Computed values

cubic CdS(110) with a tetragonal ZnSnP2(110) overlayer | r2SCAN+rVV10 with dielectric-dependent hybrid r2SCAN band edges (remark: not checked against measurements) | valence-band edge of ZnSnP2 above that of CdS: 1.27 eV | conduction-band edge of ZnSnP2 above that of CdS: 0.45 eV
Pm-3m Mg3NF3(100) on Fd-3m Si(100) | r2SCAN+rVV10 with HSE06 band edges | valence-band edge of Mg3NF3 above that of Si: -3.08 eV | conduction-band edge of Mg3NF3 above that of Si: 1.29 eV